1. CaAgRhH6 in #216: DFT-PBEsol (remark: without LO-TO splitting) highest phonon wavenumber at q = 0 (without LO–TO splitting) 1904 cm-1